Pb2BiIn3S8 (C2/m, no. 12); r2SCAN, of the electrons alone, at long wavelengths; Δn 0.266; optical refractive index 3.070
WO2(SeO3) (P21/m); r2SCAN, of the electrons alone, at long wavelengths; Δn 0.235; optical refractive index 2.066
Fe4B6O13 (Cm, no. 8); HSE06, on the structure from r2SCAN+U, of the electrons alone, at long wavelengths; Δn 0.072; optical refractive index 1.698
CaNb2O6 (P-3, no. 147); r2SCAN, of the electrons alone, at long wavelengths; Δn 0.394; optical refractive index 2.041 [observed: CaNb2O6 (fersmite, Pbcn): refractive index 2.1 (single crystal, middle principal value)]
HfTiO4 (C2/c, no. 15); r2SCAN, of the electrons alone, at long wavelengths; Δn 0.199; optical refractive index 2.332 [observed: HfTiO4 (orthorhombic, Pbcn): refractive index 2.08 (film, at 550 nm, as deposited, XPS Hf:Ti 0.48:0.52)]
SrAl2O(BO3)2 (R-3c); r2SCAN, of the electrons alone, at long wavelengths; Δn 0.070; optical refractive index 1.538
Zn2NF (Pna2_1, no. 33); r2SCAN, of the electrons alone, at long wavelengths; Δn 0.053; optical refractive index 1.839
CaB2O4 (P6/mcc, no. 192); r2SCAN, of the electrons alone, at long wavelengths; Δn 0.005; optical refractive index 1.284